Computed values

cubic Pd3SrS4 (space group Pm-3n, #223)
functional: r²SCAN
Im ε_inter at ħω = 0.5 eV: 8.9
Im ε_inter at ħω = 0.75 eV: 7.9
Im ε_inter at ħω = 1 eV: 16
Im ε_inter at ħω = 1.25 eV: 14
Im ε_inter at ħω = 1.5 eV: 13
Im ε_inter at ħω = 2 eV: 13

rhombohedral Ir3RhLa2 (space group R-3m, #166)
functional: r²SCAN
Im ε_inter at ħω = 0.5 eV: 83
Im ε_inter at ħω = 0.75 eV: 67
Im ε_inter at ħω = 1 eV: 53
Im ε_inter at ħω = 1.25 eV: 63
Im ε_inter at ħω = 1.5 eV: 55
Im ε_inter at ħω = 2 eV: 26